Calculated properties

beryllium telluride [No. 216] by the RPA on formation and cohesion (on r²SCAN's orbitals) => RPA energy of formation ΔEf -0.57 eV/atom, E_coh (RPA) 3.27 eV/atom; vs experimental value: cohesive energy = 661 kJ/mol, or 3.43 eV per atom (heats of formation)
Ca5Al9 [No. 166] by r²SCAN+rVV10 => magnetic moment per atom 0.00 μB per atom